Simulation summary

According to HSE06, the (100) surface of orthorhombic AgPt5 (space group Cmmm, no. 65) (7.9 Å slab) has a density of electronic states g(E) within roughly 0.2 eV on either side of the Fermi level of 0.816 states/eV per atom.

At the HSE06 level, the (100) surface of monoclinic AlIn2Sr2 (space group C2/m, no. 12) (10.4 Å slab) shows a density of electronic states g(E) within roughly 0.2 eV on either side of the Fermi level of 0.694 states/eV per atom.

According to HSE06, the (10-10) surface of hexagonal BFeTa (space group P-62m, no. 189) (20.5 Å slab) (remark: doubtful: the cells may be in different spin or electronic states, so their differences needn't come from the stated change) has a density of electronic states g(E) within roughly 0.2 eV on either side of the Fermi level of 0.427 states/eV per atom.

At the vdW-DF3-opt2 level, tetragonal AuPt5V4 (space group P4/mmm, no. 123) shows a density of electronic states g(E) within roughly 0.2 eV on either side of the Fermi level of 0.711 states/eV per atom.